Calculated properties

GFN1-xTB (tight binding) run on SnSiGe2 in R3m, +3% biaxial strain in the (0001) plane finished: total energy per atom referenced to zero strain = 15.84 meV/atom, direction-averaged in-plane stress σ_ip (positive for tension) = 3.170 GPa
DFT (PBEsol) run on MgAl2GeN4 in I-42m, tetragonal, ε_biax = -1.5% in the (100) plane finished: total energy per atom referenced to zero strain = 4.125 meV/atom, direction-averaged in-plane stress σ_ip (positive for tension) = -4.005 GPa
r2SCAN+D3(BJ) run on SrCdAsI in R-3m, -1% biaxial strain in the (0001) plane finished: total energy per atom referenced to zero strain = 1.546 meV/atom, direction-averaged in-plane stress σ_ip (positive for tension) = -0.780 GPa
MEAM (force field) run on Fe3Al in Fm-3m, cubic, ε_biax = +2.4% in the (111) plane finished: total energy per atom referenced to zero strain = 13.30 meV/atom, direction-averaged in-plane stress σ_ip (positive for tension) = 7.135 GPa
MACE-MPA-0 (machine-learned potential) run on NaLi2AcP2 in P-3m1, trigonal, ε_biax = -4.5% in the (0001) plane finished: total energy per atom referenced to zero strain = 29.31 meV/atom, direction-averaged in-plane stress σ_ip (positive for tension) = -5.155 GPa
r2SCAN meta-GGA run on Sr2ZnO2Br2 in C2/m, monoclinic, ε_biax = +1% in the (100) plane finished: total energy per atom referenced to zero strain = 0.875 meV/atom, direction-averaged in-plane stress σ_ip (positive for tension) = 0.626 GPa
GFN1-xTB (tight binding) run on InAl2As3 in Imm2, orthorhombic, ε_biax = -3.6% in the (001) plane finished: total energy per atom referenced to zero strain = 12.93 meV/atom, direction-averaged in-plane stress σ_ip (positive for tension) = -2.684 GPa
r2SCAN+D3(BJ) run on InGaO3 in Cmc21, orthorhombic, uniaxial strain ∥ [100]: -0.75% finished: total energy per atom referenced to zero strain = 0.444 meV/atom, σ_uniaxial (tensile > 0) = -1.532 GPa